LAK with a full core hole on r²SCAN geometries gives an O atom (of a hydroxyl; neighbours Ga at 1.88 Å (which has 4 O), Zn at 2.09 Å (5 O), Zn at 2.25 Å (5 O); H at 0.974 Å; 0.97 Å from the defect) at interstitial H (charge +1; as a hydroxyl; nearest metals Ga at 2.4 Å, Zn at 2.5 Å, Zn at 2.7 Å, Zn at 2.8 Å and Ga at 3.0 Å) in amorphous InGaZnO4 (1 eV broadening, energy scale calibrated to ZnO's measured peak) (remark: such values missed their lab check; a learned potential made the glass) a photon energy at which the O K-edge absorption cross section first reaches 0.25 Mb of 534.19 eV, an O K-edge XAS centroid (528–548 eV) of 539.46 eV, an E_peak (O K-edge XAS, peak 1 of 2) of 536.8 eV and an energy of the 2nd of 2 maxima in the oxygen K-edge X-ray absorption spectrum of 540.4 eV.

r²SCAN with a full core hole predicts that an O atom (neighbours Ga at 1.82 Å (which has 4 O), Zn at 1.87 Å (4 O), Ga at 1.88 Å (3 O); 3.06 Å from the defect) at an O vacancy (charge 0; the missing O was bonded to 3 Ga; nearest metals Ga at 1.4 Å, Ga at 1.7 Å, Ga at 1.9 Å, Zn at 3.5 Å and Zn at 3.5 Å) in amorphous InGaZnO_x (In/Ga/Zn molar ratio 1/3/2) (spectral broadening 1 eV, measured ZnO peak used as the energy calibration standard) (remark: such values missed their lab check; a learned potential made the glass) has a photon energy at which the O K-edge absorption cross section first reaches 0.25 Mb of 532.61 eV, an O K-edge XAS centroid (528–548 eV) of 538.89 eV, an E_peak (O K-edge XAS, peak 1 of 3) of 535.1 eV, an energy of the 2nd of 3 maxima in the oxygen K-edge X-ray absorption spectrum of 537.3 eV and an energy of the 3rd of 3 peaks in the O K-edge XAS spectrum of 541.6 eV.

LAK with a full core hole on r²SCAN geometries gives an O atom (neighbours In at 2.06 Å (which has 5 O), In at 2.08 Å (6 O), In at 2.18 Å (5 O)) in amorphous InGaZnO_x (In/Ga/Zn molar ratio 10/1/1) (pristine, quenched model 3, 1 eV broadening, energies calibrated against the measured ZnO peak) (remark: such values missed their lab check; a learned potential made the glass) a photon energy at which the O K-edge absorption cross section first reaches 0.25 Mb of 531.12 eV, an O K-edge XAS centroid (528–548 eV) of 538.19 eV, an E_peak (O K-edge XAS, peak 1 of 4) of 533.0 eV, an energy of the 2nd of 4 maxima in the oxygen K-edge X-ray absorption spectrum of 535.9 eV, an energy of the 3rd of 4 peaks in the O K-edge XAS spectrum of 542.3 eV and an O K-edge NEXAFS peak position (4th of 4) of 544.7 eV.

LAK with a full core hole on r²SCAN geometries gives an O atom (of a hydroxyl; neighbours Zn at 1.97 Å (which has 4 O), In at 2.20 Å (6 O); H at 0.988 Å; 0.99 Å from the defect) at interstitial H (charge +1; as a hydroxyl; nearest metals Zn at 2.4 Å, In at 2.6 Å, Ga at 2.7 Å, In at 3.1 Å and In at 3.1 Å) in amorphous InGaZnO_x (In/Ga/Zn molar ratio 3/1/1) (spectral broadening 1 eV, measured ZnO peak used as the energy calibration standard) (remark: such values missed their lab check; a learned potential made the glass) a photon energy at which the O K-edge absorption cross section first reaches 0.25 Mb of 533.14 eV, an O K-edge XAS centroid (528–548 eV) of 539.43 eV, an E_peak (O K-edge XAS, peak 1 of 2) of 534.7 eV and an energy of the 2nd of 2 maxima in the oxygen K-edge X-ray absorption spectrum of 538.6 eV.

r²SCAN with half a core hole predicts that an O atom (neighbours Ga at 1.90 Å (which has 4 O), Zn at 1.90 Å (4 O), In at 2.10 Å (6 O), In at 2.47 Å (6 O)) in amorphous InGaZnO_x (In/Ga/Zn molar ratio 1/2/1) (pristine, quenched model 3, 1 eV broadening, energies calibrated against the measured ZnO peak) (remark: such values missed their lab check; a learned potential made the glass) has a photon energy at which the O K-edge absorption cross section first reaches 0.25 Mb of 532.24 eV, an O K-edge XAS centroid (528–548 eV) of 539.03 eV, an E_peak (O K-edge XAS, peak 1 of 2) of 534.5 eV and an energy of the 2nd of 2 maxima in the oxygen K-edge X-ray absorption spectrum of 539.6 eV.

LAK with a full core hole on r²SCAN geometries predicts that an O atom (neighbours Zn at 1.88 Å (which has 4 O), Zn at 2.02 Å (4 O), In at 2.06 Å (5 O), Zn at 2.25 Å (5 O)) in amorphous InZnO_x (In/Zn = 1/1) (pristine, quenched model 4, 1 eV broadening, energies calibrated against the measured ZnO peak) (remark: such values missed their lab check; a learned potential made the glass) has a photon energy at which the O K-edge absorption cross section first reaches 0.25 Mb of 531.43 eV, an O K-edge XAS centroid (528–548 eV) of 538.46 eV, an E_peak (O K-edge XAS, peak 1 of 4) of 533.7 eV, an energy of the 2nd of 4 maxima in the oxygen K-edge X-ray absorption spectrum of 535.3 eV, an energy of the 3rd of 4 peaks in the O K-edge XAS spectrum of 537.2 eV and an O K-edge NEXAFS peak position (4th of 4) of 546.1 eV.

r²SCAN with a full core hole gives an O atom (neighbours Zn at 2.03 Å (which has 4 O), Zn at 2.11 Å (4 O), In at 2.11 Å (6 O), In at 2.32 Å (6 O)) in amorphous InGaZnO_x (In/Ga/Zn molar ratio 1/1/2) (pristine, quenched model 4, 1 eV broadening, energies calibrated against the measured ZnO peak) (remark: such values missed their lab check; a learned potential made the glass) a photon energy at which the O K-edge absorption cross section first reaches 0.25 Mb of 531.49 eV, an O K-edge XAS centroid (528–548 eV) of 538.11 eV, an E_peak (O K-edge XAS, peak 1 of 4) of 533.4 eV, an energy of the 2nd of 4 maxima in the oxygen K-edge X-ray absorption spectrum of 536.9 eV, an energy of the 3rd of 4 peaks in the O K-edge XAS spectrum of 540.1 eV and an O K-edge NEXAFS peak position (4th of 4) of 545.6 eV.

r²SCAN with a full core hole predicts that a random O atom in amorphous InGaZnO_x (In/Ga/Zn molar ratio 1/1/4) (in the absence of defects) (remark: such values missed their lab check; a learned potential made the glass) has a mean O K-edge absorption onset over the 4 sites bonded to 1 In, 1 Ga and 1 Zn (cross-section threshold 0.25 Mb, 1 eV broadening, calibrated to the measured ZnO peak) of 531.83 eV, an onset energy of oxygen K-shell absorption (0.25 Mb crossing, 1 eV spectral broadening, calibrated with the measured ZnO peak, average of the 4 atoms with bonds to 1 In and 3 Zn) of 532.05 eV, a mean O K-edge NEXAFS onset of the 4 sites having 4 Zn as bonded neighbours (threshold of 0.25 Mb, spectra broadened by 1 eV and calibrated to the experimental peak of ZnO) of 532.20 eV, an intensity-weighted mean energy of O K-edge absorption in the 528–548 eV range, averaged over 32 sites, with spectra broadened by 1 eV and calibrated to the measured peak of ZnO of 538.55 eV, a centre of gravity of the oxygen K-edge X-ray absorption from 528 to 548 eV, with 1 eV broadening and the energy scale set by the measured ZnO peak, smallest of 32 site values of 537.55 eV and an O K-edge absorption centroid (528–548 eV, 1 eV broadening, calibrated to the measured ZnO peak, maximum over 32 sites) of 539.00 eV.

r²SCAN with half a core hole predicts that an O atom (neighbours Ga at 1.84 Å (which has 4 O), Ga at 1.84 Å (4 O), In at 2.08 Å (5 O)) in amorphous InGaO_x (In/Ga = 1/1) (pristine, quenched model 4, 1 eV broadening, energies calibrated against the measured ZnO peak) (remark: such values missed their lab check; a learned potential made the glass) has a photon energy at which the O K-edge absorption cross section first reaches 0.25 Mb of 533.15 eV, an O K-edge XAS centroid (528–548 eV) of 539.13 eV, an E_peak (O K-edge XAS, peak 1 of 2) of 536.1 eV and an energy of the 2nd of 2 maxima in the oxygen K-edge X-ray absorption spectrum of 539.9 eV.

r²SCAN with half a core hole gives an O atom (neighbours Zn at 1.89 Å (which has 4 O), In at 2.06 Å (6 O), In at 2.11 Å (5 O)) in amorphous InGaZnO_x (In/Ga/Zn molar ratio 3/1/2) (pristine, quenched model 1, 1 eV broadening, energies calibrated against the measured ZnO peak) (remark: such values missed their lab check; a learned potential made the glass) a photon energy at which the O K-edge absorption cross section first reaches 0.25 Mb of 531.05 eV, an O K-edge XAS centroid (528–548 eV) of 538.72 eV, an E_peak (O K-edge XAS, peak 1 of 2) of 533.8 eV and an energy of the 2nd of 2 maxima in the oxygen K-edge X-ray absorption spectrum of 537.5 eV.

r²SCAN with half a core hole predicts that an O atom (neighbours Ga at 1.81 Å (which has 5 O), Ga at 1.90 Å (6 O), Ga at 2.23 Å (5 O)) in amorphous Ga2O3 (defect-free, quenched sample 3, 1 eV broadening, energy scale calibrated to ZnO's measured peak) (remark: such values missed their lab check; a learned potential made the glass) has a photon energy at which the O K-edge absorption cross section first reaches 0.25 Mb of 532.26 eV, an O K-edge XAS centroid (528–548 eV) of 539.29 eV, an E_peak (O K-edge XAS, peak 1 of 4) of 534.0 eV, an energy of the 2nd of 4 maxima in the oxygen K-edge X-ray absorption spectrum of 537.1 eV, an energy of the 3rd of 4 peaks in the O K-edge XAS spectrum of 540.0 eV and an O K-edge NEXAFS peak position (4th of 4) of 542.2 eV.

r²SCAN with a full core hole gives an O atom (neighbours Ga at 1.83 Å (which has 5 O), Zn at 1.94 Å (5 O), Zn at 2.10 Å (5 O), In at 2.17 Å (6 O)) in amorphous InGaZnO_x (In/Ga/Zn molar ratio 4/1/1) (pristine, quenched model 2, 1 eV broadening, energies calibrated against the measured ZnO peak) (remark: such values missed their lab check; a learned potential made the glass) a photon energy at which the O K-edge absorption cross section first reaches 0.25 Mb of 532.11 eV, an O K-edge XAS centroid (528–548 eV) of 539.18 eV, an E_peak (O K-edge XAS, peak 1 of 3) of 533.7 eV, an energy of the 2nd of 3 maxima in the oxygen K-edge X-ray absorption spectrum of 535.7 eV and an energy of the 3rd of 3 peaks in the O K-edge XAS spectrum of 542.0 eV.